Simulation summary

crystal  symmetry  system  method  result
orthorhombic Pr11Ni4In9  #65  -  r²SCAN  first-neighbor distance r(Pr–Ni) 2.84 Å; first-neighbor distance r(Ni–In) 2.99 Å; first-neighbor distance r(Pr–In) 3.26 Å
monoclinic KNBr  #12  -  r2SCAN+rVV10  electron effective mass m* 4.50 m_e
monoclinic KPuCl6  #12  -  r2SCAN+rVV10  E_form -1.91 eV per atom
Ba2Zn  I4/mmm  -  r2SCAN+rVV10  Ba 5p orbital occupancy per atom 6.0; centre of gravity of the occupied Ba 5p states with respect to the Fermi energy -14.31 eV; Zn 3d orbital occupancy per atom 10; centre of gravity of the occupied Zn 3d states with respect to the Fermi energy -7.14 eV
tetragonal La2CuAl7  #99  -  r²SCAN  La 5d orbital occupancy per atom 2.3; centre of gravity of the occupied La 5d states with respect to the Fermi energy -2.47 eV; La 4f orbital occupancy per atom 0.2; centre of gravity of the occupied La 4f states with respect to the Fermi energy -1.65 eV; Cu 3d orbital occupancy per atom 9.7; centre of gravity of the occupied Cu 3d states with respect to the Fermi energy -3.82 eV
cubic LiGdNiPb  #216  -  r²SCAN  average QTAIM atomic volume of Li 3.5 Å³; average QTAIM atomic volume of Gd 18.9 Å³; average QTAIM atomic volume of Ni 19.2 Å³; average QTAIM atomic volume of Pb 31.6 Å³
triclinic SrPd(IO3)4  #1  -  r²SCAN  average QTAIM atomic volume of Sr 17.5 Å³; average QTAIM atomic volume of Pd 18.3 Å³; average QTAIM atomic volume of I 16.7 Å³; average QTAIM atomic volume of O 15.6 Å³
monoclinic C4H3NO3  #14  -  r2SCAN+rVV10  elastic constant C44 8.3 GPa; elastic constant C55 4.9 GPa; elastic constant C66 16.3 GPa; elastic constant C15 1.1 GPa; elastic constant C25 1.7 GPa; elastic constant C35 -0.6 GPa
hexagonal barium aluminate  #173  -  r²SCAN  average net Bader charge per Ba atom 1.64 e; average net Bader charge per Al atom 2.56 e; average net Bader charge per O atom -1.69 e
orthorhombic LuOsB4  #55  -  r²SCAN  ε2^inter(0.5 eV) 36; ε2^inter(0.75 eV) 25; ε2^inter(1 eV) 19; ε2^inter(1.25 eV) 17; ε2^inter(1.5 eV) 14; ε2^inter(2 eV) 12
monoclinic Sr4V4O11  #6  -  r2SCAN+U  elastic constant C44 78.9 GPa; elastic constant C55 72.8 GPa; elastic constant C66 88.8 GPa; elastic constant C15 11.2 GPa; elastic constant C25 11.9 GPa; elastic constant C35 10.1 GPa
tetragonal CaSnSe2  #123  -  HSE  theoretical band-gap energy 0.00 eV
hexagonal NiZn3  #194  -  r²SCAN  ε2^inter(3 eV) 25; ε2^inter(5 eV) 9.8
rhombohedral Cs3Tl3PbCl8  #166  -  r2SCAN+rVV10  lead electric field gradient (Vzz) 0.88 ×10²¹ V/m²; lead electric field gradient (EFG) asymmetry parameter 0.00
K3AgTe4  Immm  -  r2SCAN+rVV10  volume-normalized absorption cross section of a small nanosphere in water (400–700 nm) 26 μm²/μm³; volume-normalized absorption cross section of a small nanosphere in water (700–1350 nm) 1.2 μm²/μm³
orthorhombic Ba2AuAl3  #69  -  r²SCAN  ρλ along the worst axis 42.1 ×10⁻¹⁶ Ω m²
tetragonal Ni4Pt  #87  -  HSE  theoretical band-gap energy 0.00 eV
SrCuAgSn2  I-4m2  -  r²SCAN  ε2^inter(0.5 eV) 20; ε2^inter(0.75 eV) 14; ε2^inter(1 eV) 9.9; ε2^inter(1.25 eV) 8.7; ε2^inter(1.5 eV) 7.1; ε2^inter(2 eV) 12
NaAm5Se8  I-4  -  r2SCAN+rVV10  first-neighbor distance r(Am–Se) 2.92 Å; first-neighbor distance r(Na–Se) 2.97 Å
TlSbF6  R-3m  121Sb Mössbauer spectrum  r²SCAN  Sb Mössbauer isomer shift with respect to InSb 9.87 mm/s; nuclear quadrupole coupling constant of antimony 0.71 mm/s; antimony electric field gradient (Vzz) -1.61 ×10²¹ V/m²; antimony electric field gradient (EFG) asymmetry parameter 0.00
trigonal NaCaCuF6  #163  -  r²SCAN  spacing between the uppermost valence band and the next one of like spin 0.00 eV; magnitude of the VBM offset between spin channels 0.37 eV
rhombohedral FeSb3(PO4)6  #146  -  r2SCAN+U  linear pressure coefficient of Eg 16.9 meV/GPa; theoretical dE_g/d ln V -1.20 eV; theoretical V(∂Eg^dir/∂V) -3.09 eV; relative change in magnetic moment per unit volumetric strain, (dM/M)/(dV/V) 0.01; modulus of hydrostatic compression 70.8 GPa
monoclinic KTlFe2Cl8  #12  -  r2SCAN+U+rVV10  electron effective mass along an axis tilted 19 degrees from [101] 35 m_e; electron effective mass along an axis tilted 17 degrees from [10−1] 47 m_e
Sc12Co5Sn  Immm  -  r²SCAN  ρλ along the worst axis 51.3 ×10⁻¹⁶ Ω m²; transport spin polarization 9 %